A Ga dangling bond (backed by three N) with added F (charge 0; 0.2 Å into the GaN from the interface at the Ga face (0001) of GaN; nearest its centre are F at 0.9 Å, Ga at 0.9 Å and N at 2.1 Å) in a stack of Al2SiO5 on (0001)-oriented GaN was studied in PBEsol on HSE06 geometries (remark: atoms' shifts narrowly missed their lab check; one small model of the interface), where its initial-state Ga 2p BE with the defect minus that without it, for one atom 0.9 Å from the defect center equals 0.35 eV, its initial-state N 1s BE with the defect minus that without it, for one atom 2.1 Å from the defect center equals 0.19 eV, its initial-state N 1s BE with the defect minus that without it, for one atom 2.3 Å from the defect center equals 0.20 eV, its initial-state N 1s BE with the defect minus that without it, for one atom 2.6 Å from the defect center equals 0.25 eV, its initial-state O 1s BE with the defect minus that without it, for one atom 2.8 Å from the defect center equals -0.19 eV and its initial-state Ga 2p BE with the defect minus that without it, for one atom 2.9 Å from the defect center equals 0.02 eV.